| Formula | Case | Method | Bader net atomic charge of the reacting Cu at the saddle point [e] | Bader net atomic charge of the reacting O at the saddle point [e] | Bader net atomic charge of the reacting Al at the saddle point [e] | Bader net atomic charge of the reacting C at the saddle point [e] |
|---|---|---|---|---|---|---|
| bare Cu(111) surface | reaction [C2H3O2]* + AlMe3 → Me* + [C2H3O2]AlMe2* (AlMe3 = trimethylaluminium) at a full inhibitor layer of acetic acid (bound by AcOH → C2H3O2* + ½ H2; 6.7 per nm²), less one molecule per cell,, A = 1.48 nm² per cell | r2SCAN+rVV10 | 0.13 | -1.27 | 2.42 | -0.39 |